Q: What does PBEsol on rescaled r²SCAN geometries give for a freestanding 0.43 nm (0001) film of TaN [P$\bar{6}$m2] (3 atomic planes thick, tantalum outermost on each side) (remark: functionals differ widely on its moments)?
A: The Fermi-level DOS per atom is 1.13 states/(eV atom).

Q: What does r²SCAN-D4/SMD//B3LYP-D4 with no outer waters and a literature proton hydration energy give for the conversion of aqueous [Cu(NH$_{2}$OH)(H$_{2}$O)$_{5}$]²⁺ to [Cu(NH$_{2}$OH)(OH)(H$_{2}$O)$_{3}$]⁺ and H⁺ accompanied by loss of one H$_{2}$O (ligand, in any protonation state: hydroxylamine) (remark: the same calculation in ωB97M-V/SMD missed its lab check; the method's mean absolute error on like measurements is 4.0 log units)?
A: The acid ionization constant (pK_a) at 25 °C is 2.5.

Q: What does PBEsol + Boltzmann transport with a constant mean free path give for MgIn$_{3}$ [Pm$\bar{3}$m] (r²SCAN geometry) (remark: not checked against measurements)?
A: The three-axis average of the transverse orbital MR at a field-mean free path product of 100 T nm is 1.9 %, the three-axis average of the transverse orbital MR at a field-mean free path product of 1000 T nm is 43 %, the orbital LMR at B × MFP = 100 T nm (mean of three axes) is 0.82 % and the orbital LMR at B × MFP = 1000 T nm (mean of three axes) is 14 %.

Q: What does rev-vdW-DF2//r²SCAN+rVV10 give for the reaction O-H* + AlEt3 → O-AlEt2* + C2H6 (first ligand exchange) on hydroxylated m-ZrO$_{2}$(001) with 7.5 bridging OH groups per nm² (cell cross-section 1.07 nm² parallel to the surface) (remark: not checked against measurements)?
A: The binding energy before reaction (negative if bound) is -1.54 eV, the energy change on going from the separated reactants to the separated products is -2.27 eV, the energy change from the separated reactants to the separated products, at the energetically preferred site found is -3.11 eV, the ΔE$_{rxn}$ from the separated reactants to the adsorbed products, prior to desorption is -2.55 eV and the desorption energy E$_{des}$ (gaseous product) is 0.28 eV.

Task: estimate the r²SCAN+rVV10//rev-vdW-DF2 result for HCOOH* → CHOH* + O* on Mo(110) with 10.7 × 10¹⁴ O atoms/cm² present beforehand (1.12 nm² of surface per periodic cell) (remark: not checked against measurements; the layer rearranges into a lower form than its reference; the layer has a lower arrangement that the search missed).
Answer: energy change of the surface reaction, each species adsorbed on its own -1.13 eV

Q: What does r²SCAN+rVV10//rev-vdW-DF2 give for Cp/Si-terminated NbSi$_{2}$(10$\bar{1}$2) (2.05 nm² of surface per periodic cell) (remark: not checked against measurements; lies above a mixture of thinner and denser layers in rev-vdW-DF2)?
A: The average formation energy per adsorbate at a coverage of 4.9 nm⁻², relative to gas-phase CH$_{4}$ and H$_{2}$ is 6.63 eV.

Task: estimate the HSE result for 2H-MoTe$_{2}$ (monolayer, free-standing), defect: SH_Te (remark: the spin is unsure; may be a broken-symmetry spin state; such sites, shapes and spins missed their lab check).
Answer: spin magnetic moment per supercell, charge state -1 2 μB and spin magnetic moment per supercell, charge state -2 3 μB

Q: What does r²SCAN give for NiAl [Pm$\bar{3}$m] (uniaxial strain ⊥ (100), zero transverse strain) (remark: run without spin, though a magnetic state lies lower at the highest stress)?
A: The separation of the neighboring nickel atoms pulled apart most under tensile loading to 0% strain is 2.860 Å, the separation of the neighboring nickel atoms pulled apart most under tensile loading to 1.2% strain is 2.895 Å, the separation of the neighboring nickel atoms pulled apart most under tensile loading to 3% strain is 2.946 Å, the separation of the neighboring nickel atoms pulled apart most under tensile loading to 6% strain is 3.032 Å, the separation of the neighboring nickel atoms pulled apart most under tensile loading to 9% strain is 3.118 Å and the separation of the neighboring nickel atoms pulled apart most under tensile loading to 12% strain is 3.204 Å.

Q: What does GGA-PBEsol give for C solute at the Σ13(510)[001] symmetric tilt grain boundary of fcc Cu (areal solute density 1.02 atoms/nm²) (remark: the same calculation in r2SCAN missed its lab check)?
A: The E$_{seg}$ at the most stable site (reference: most stable site in bulk Cu, negative = bound) is -0.98 eV.

Q: What does r²SCAN-D4//ωB97X-D3(BJ) give for the reaction MoCl$_{2}$(CO)$_{2}$(g) → MoCl(CO)$_{2}$(g) + Cl(g) (remark: not checked against measurements; a ground state's spin is unsure)?
A: The 0 K bond dissociation energy is 4.20 eV.

Q: What does PBE0-D3(BJ)//ωB97X-D3(BJ) give for the gas-phase reaction MoOCl4 + Si(O)(OSiH3)2 → MoO(OSiCl(OSiH3)2)Cl3 (second reactant: a molecular model of a silanone, which is an Si=O; surface modeled: silica) (remark: not checked against measurements; the new group bends back onto the metal, which a surface may not allow)?
A: The enthalpy of reaction at 298 K is -307.7 kJ/mol.

Task: estimate the transition-state theory with Eckart tunneling on ωB97M-V//ωB97X-D3(BJ) result for the gas-phase ligand exchange Ti(CH3)Cl3 + SiH2Cl2 → TiCl4 + SiH2ClCH3 (remark: not checked against measurements).
Answer: log₁₀ of the second-order rate constant (cm³ molecule⁻¹ s⁻¹) in the infinite-pressure limit at 100 °C -33.5, log₁₀ of the second-order rate constant (cm³ molecule⁻¹ s⁻¹) in the infinite-pressure limit at 200 °C -29.8, log₁₀ of the second-order rate constant (cm³ molecule⁻¹ s⁻¹) in the infinite-pressure limit at 300 °C -27.4 and log₁₀ of the second-order rate constant (cm³ molecule⁻¹ s⁻¹) in the infinite-pressure limit at 400 °C -25.7

Q: What does r²SCAN give for an O atom (bonded to 3 Hf at 2.01 to 2.29 Å; 4.2 Å into the amorphous HfO2 from the electrode's outer plane) in a stack of TiN(001)/a-HfO$_{2}$/TiN(001) stack with 5.2 extra O atoms per nm² (remark: one small model of the interface; the stack has a lower, rebuilt form)?
A: The q$_{Bader}$(O) in the ground state is -1.32 e and the number of screening electrons drawn onto the core-hole atom in states within roughly 1 eV of the Fermi energy is 0.00.

Task: estimate the PBEsol ΔSCF on r²SCAN+rVV10 geometries result for a surface Hf atom (bonded to 6 O, and to O of the adsorbate; 3.2 Å below the adsorbate-free surface's top heavy atom) beside intact adsorbed SiMe3(OMe) on amorphous HfO$_{2}$ surface with OH at an areal density of 6.7 nm⁻² (coverage 0.84 × 10¹⁴ cm⁻²) (remark: its lab check passed, but had no case like this; one small patch, and a learned potential made the glass; less sure for a transition metal in a compound).
Answer: Hf 4f7/2 binding energy shift relative to the substrate peak 0.26 eV

Q: What does r²SCAN+rVV10 give for pseudomorphic Nb/ML-WSe$_{2}$, where ML denotes a single layer of WSe$_{2}$ (2 atomic layers)?
A: The work function is 3.98 eV, the d$_{min}$(first layer–Se_sub) is 2.67 Å, the Bader partial charge per atom in the first layer is 0.43 e, the magnitude of the topmost atomic layer's Hirshfeld magnetic moment per atom (spin only) is 0.62 μB and the top-layer ε$_{d}$ relative to E$_{F}$ is 0.90 eV.

Q: What does rev-vdW-DF2 on r²SCAN+rVV10 geometries give for the reaction Si-F + H2O → Si-OH + HF of one molecule with one Si-F bond in 7 at.% F-doped silica glass (SiOF) modeled as Si$_{36}$F$_{8}$O$_{68}$ (at one Si–F bond of length 1.59 Å chosen for a low saddle-point energy, with nearest neighbours 1 F and 3 O for the attacked atom and 1 Si for the leaving atom) (remark: not checked against measurements; the glass is a bond-switching model)?
A: The pre-reaction complex (PRC) formation energy from the free gas molecule and the empty glass host is -0.31 eV.

Q: What does r²SCAN+rVV10 give for an Al atom (in C5H13AlO; bonded to 2 C and O, and to O of the surface) of reacted AlMe2(OiPr) (inserted into a surface Si-O bond) on dried amorphous SiO$_{2}$ substrate with exposed, strained silicon sites and 1.4 × 10¹⁴ free OH groups per cm² (coverage 0.69 × 10¹⁴ cm⁻²) (remark: one small patch, and a learned potential made the glass; the surface is metastable, as it has a lower form; other products may be lower)?
A: The shortest Al-C bond distance is 1.96 Å, the max. Al-C bond distance is 1.97 Å, the Al–O bond length is 1.97 Å, the Al(adsorbate)-O(surface) bond distance is 1.74 Å and the height along the surface normal, measured from the adsorbate-free slab's topmost heavy atom is 0.0 Å.

Q: What does r²SCAN+rVV10 with PBEsol's Born charges and ε∞ give for (Al, F) co-doped rutile TiO$_{2}$ with 1 Al replacing Ti and 1 F replacing O in 8 formula units (lowest-energy config. found, film: (110), biaxial strain: +2%, SG P1, axes: ideal rutile with a ≤ b, single domain, const. strain, T = 0 K) (remark: this method missed its lab check; the cell is polar, so this may be a frozen ferroelectric's response; undoped rutile TiO2 comes out much too soft)?
A: The large-signal ε$_{r}$ (E ⊥ film plane, ±1 MV/cm) is 76.3, the induced out-of-plane polarisation at a field of 1 MV/cm, in the stiffer sense is 5.58 μC/cm² and the ESD (1 MV/cm, field normal to film, stiffer sense) is 2.67 J/cm³.

Task: estimate the rev-vdW-DF2//r²SCAN+rVV10 result for H2O adsorbed on a full inhibitor layer of benzaldehyde (bound by benzaldehyde → C7H5O* + ½ H2; 2.5 per nm²) on pristine Ru(0001) (cell footprint 1.57 nm²) (remark: r2SCAN+rVV10 missed its lab check on layers' densities and losses; includes a rearrangement of the surface).
Answer: molecular adsorption energy (negative if bound) -0.57 eV

Task: estimate the rev-vdW-DF2 result for O_B–V_N complex in free-standing monolayer h-BN (remark: the electrons may not be bound; the conduction band edge is a weakly bound state; an unsure charge correction; such values missed their lab check).
Answer: charge-state transition level (-1/-2) under the CBM -1.25 eV

Q: What does PBEsol ΔSCF on r²SCAN+rVV10 geometries give for a C atom (bonded to 2 H and 2 C) of gaseous N,N-dimethylpropylamine (NMe2Pr) (single molecule in vacuum)?
A: The E$_{B}$(C 1s) (E$_{vac}$ = 0, calibrated to one experimental line) is 290.53 eV and the carbon 1s core-electron binding energy shift (ΔCEBE) from C bonded to 4 H in gaseous CH$_{4}$ is -0.31 eV.

Task: estimate the binary-encounter-Bethe (BEB) theory on Hartree-Fock orbitals with an ωB97M-V threshold result for gaseous Ni(MeCp)(OH) (name: hydroxo(methylcyclopentadienyl)nickel) (remark: not checked against measurements; its ionization threshold is unsure; Hartree-Fock's electronic state may differ from DFT's).
Answer: peak electron-impact TICS 16.7 Å² and electron ionization (EI) cross-section peak energy 84 eV

Task: estimate the ωB97M-V//PBE0-D3(BJ) result for gaseous Sn(OH)2.
Answer: ground-state 2S+1 1

Task: estimate the RPBE result for ordered Sc-for-Ga substitution (1 per 8 Ga sites) in GaAs [F$\bar{4}$3m] (F$\bar{4}$3m Ga$_{7}$ScAs$_{8}$ cell, zero net charge, [111] tensile loading, transverse and shear stresses relaxed) (remark: not checked against measurements; earlier instabilities weren't tested).
Answer: ideal tensile strength σ$_{ideal}$ at the first Cauchy stress maximum 7.83 GPa, ε$_{eng}$ at peak tensile stress 12.5 % and change in ideal tensile strength relative to the pure host -18.1 %